Simulation summary

Crystal  Symmetry  Case  measured  Method  Remark  Result
NaBaAgSnTe3S  P1  -  -  r²SCAN  -  theoretical density 5.038 g cm⁻³; average nearest-neighbor distance 2.715 Å; lattice parameter a 6.788 Å; unit-cell parameter b 6.884 Å; c lattice constant 7.216 Å; average bond length from S to its 3 closest atoms 2.572 Å
D022 NbPd3  I4/mmm  -  -  r2SCAN-L  -  density of states N(E) averaged over approximately E_F ± 0.2 eV 0.507 states/eV per atom; Fermi velocity averaged over the Fermi surface 4.393 10⁵ m/s
cubic TiNbF6  Fm-3m  -  -  mTASK  -  magnetic moment per atom 0.4 Bohr magnetons per atom
rhombohedral LiCdP  R-3m  -  -  LDA  doubtful  CBM effective mass 0.11 m₀
tetragonal MgMo2Au3  P4/mmm  -  -  PBEsol  -  density of states N(E) averaged over approximately E_F ± 0.2 eV 0.629 states/eV per atom; Voigt–Reuss–Hill shear modulus 63.80 GPa; Hill-averaged Young's modulus 171.3 GPa; single-crystal elastic constant C11 260.3 GPa; single-crystal elastic constant C12 123.4 GPa; single-crystal elastic constant C13 155.9 GPa
spinel Ni2GeO4  -  (001) plane strained biaxially by +2%  unstrained Ni2GeO4 (cubic, Fd-3m): ordered moment 2.2 μB (for Ni, 4.2 K)  PBEsol0  -  largest atomic spin magnetic moment 1.727 μB; E_strain 7.935 meV atom⁻¹; avg. in-plane stress (+ = tension) 6.400 GPa
tetragonal BeZnSn2As4  I-42m  -  -  ωB97X  -  calculated lowest direct band-gap energy E_dir 4.872 eV
rhombohedral Na2SrGeCl6  R3  -  -  PBEsol  doubtful  CBM effective mass 1.77 m₀